Simulation summary

1. Al2Ti in C2/m, Cd at the Ti position, substituted fraction x = 1/18: r2SCAN N(E) within ~0.4 eV of EF 0.443 states/eV per atom
2. GaIn7Se8 in R3m, two-dimensional structure, layer count 2: r2SCAN+D3(BJ) (remark: doubtful) electron affinity χ 4.45 eV
3. lead zirconium oxide in P21/c, neutral vacancy on the O sublattice (next to 3 Zr), vs. pure elements, 40 atoms/cell: MACE-MPA-0+D3(BJ) (machine-learned potential) defect formation enthalpy ΔHf 5.51 eV
4. HfCoF6 in R-3: N12 (remark: doubtful) calculated largest spacing between adjacent energy levels near the Fermi level 1.465 eV, calculated highest occupied to lowest unoccupied eigenvalue gap 0.000 eV
5. BiGaPt2Zr2 in I-42d: HSE06 average volume per atom 21.1 A^3/atom
6. Ba2MgBi2 in Cmc21, (100) surface, 9.9 Å film: HSEsol ionization energy 3.70 eV
7. AuPd2Si4 in R-3m, neutral Pd antisite on the Si site (6-fold site), vs. pure elements, 28 atoms/cell: PBEsol defect formation enthalpy ΔHf 0.07 eV
8. hexagonal tantalum disilicide: LDA N(E) within ~0.4 eV of EF 0.294 states/eV per atom